AgLi4F5 (R-3m, rhombohedral), (0001)-plane biaxial strain: +3%, cell clamped out of plane by LDA → E_strained − E_unstrained 9.089 meV per atom, avg. in-plane stress (+ = tension) 5.219 GPa
PtK2H4 (I4/mmm, tetragonal), -0.8% axial strain in the [100] direction by PBEsol → E_strained − E_unstrained 0.112 meV per atom, uniaxial tensile stress (negative in compression) -0.173 GPa
InAlCO (P3m1), -1.2% biaxial strain in the (0001) plane by PBEsol → E_strained − E_unstrained 3.238 meV per atom, avg. in-plane stress (+ = tension) -3.065 GPa
WTaCN (Cm, monoclinic), +4.5% axial strain in the [010] direction by LAK (remark: doubtful: it includes the strain energy of another functional's geometry) → E_strained − E_unstrained 22.14 meV per atom
ordered InP0.25As0.5Sb0.25 (R3m, rhombohedral), (0001)-plane biaxial strain: -2.25%, cell clamped out of plane by PBE → E_strained − E_unstrained 11.57 meV per atom, avg. in-plane stress (+ = tension) -2.838 GPa
ordered Sn0.5Ge0.5 (P3m1, trigonal), +1% equibiaxial strain in (0001) by GFN1-xTB (tight binding) → E_strained − E_unstrained 1.775 meV per atom, avg. in-plane stress (+ = tension) 0.964 GPa
hexagonal GST225, -2.4% equibiaxial strain in (0001) by LDA → E_strained − E_unstrained 8.817 meV per atom, avg. in-plane stress (+ = tension) -1.984 GPa
BiSbSe2Te (C2/m, monoclinic), -2% axial strain in the [001] direction by PET-OMAD-S+D3(BJ) (machine-learned potential) → E_strained − E_unstrained 1.417 meV per atom, uniaxial tensile stress (negative in compression) -0.819 GPa
ScGaAl2N4 (P3m1), +0.75% biaxial strain in the (0001) plane by PBEsol → E_strained − E_unstrained 1.321 meV per atom, avg. in-plane stress (+ = tension) 2.530 GPa
chalcopyrite CuGaTe2 (I-42d), +1.6% biaxial strain in the (001) plane, other dimensions held by PBE → E_strained − E_unstrained 4.671 meV per atom, avg. in-plane stress (+ = tension) 1.575 GPa
cubic lanthanum aluminium oxide (Pm-3m, cubic), -2.4% equibiaxial strain in (111) by PBEsol → E_strained − E_unstrained 19.96 meV per atom, avg. in-plane stress (+ = tension) -12.61 GPa
ordered Hf0.5Ti0.5O2 (C2/m, monoclinic), +2.4% equibiaxial strain in (001) by PBEsol (remark: doubtful) → E_strained − E_unstrained 12.60 meV per atom
hexagonal diamond (carbon), -4.5% equibiaxial strain in (10-10) by RPBE → E_strained − E_unstrained 104.4 meV per atom, avg. in-plane stress (+ = tension) -67.01 GPa
B1 scandium(III) nitride, +2% axial strain in the [001] direction by r2SCAN → E_strained − E_unstrained 4.846 meV per atom, uniaxial tensile stress (negative in compression) 6.567 GPa
defect chalcopyrite Al2CdTe4, +1% axial strain in the [100] direction by MACE-MPA-0 (machine-learned potential) → E_strained − E_unstrained 0.287 meV per atom, uniaxial tensile stress (negative in compression) 0.269 GPa
ordered InAl0.5Ga0.5O3 (Cm, monoclinic), (100)-plane biaxial strain: +4.5%, cell clamped out of plane by PBEsol → E_strained − E_unstrained 39.06 meV per atom, avg. in-plane stress (+ = tension) 11.44 GPa